DFT results

Compound	Case	Functional	Remark	Static relative permittivity ε_r (lowest principal value)	Middle eigenvalue of ε_static	Maximum static dielectric eigenvalue ε_max
a (110) superlattice of rock-salt MgO and BeO	2 and 1 cation planes in turn, stress-free, space group P21/m, pseudocubic axes a ≤ b, single domain at 0 K and fixed strain	r²SCAN+rVV10 with PBEsol's Born charges and ε∞	not checked against measurements; r2SCAN+rVV10 misses the rise in permittivity seen in real (Be,Mg)O films	7.48	8.21	10.9
rutile TiO2 with 2 Ti replaced by Y and 1 oxygen vacancy in a supercell of 8 formula units	most stable configuration found, pseudomorphic (110) film on IrO2, Cm symmetry, parent rutile axes a ≤ b, monodomain, 0 K, fixed strain	GGA-PBEsol	the same calculation in r2SCAN+rVV10 missed its lab check; the rutile cell is partly reconstructed; functionals disagree on how polar it is; for one orientation of the dopants; the cell is polar, so this may be a frozen ferroelectric's response; undoped rutile TiO2 comes out much too soft	15.9	41.3	93.6